Simulation summary

With PBE0, we obtain for Zn5HgS4Se2 [Cm] (remark: doubtful: it includes the strain energy of another functional's geometry) a mixing energy relative to Hg3S2Se and Zn3S2Se in the Cm structure of 3.472 meV per atom.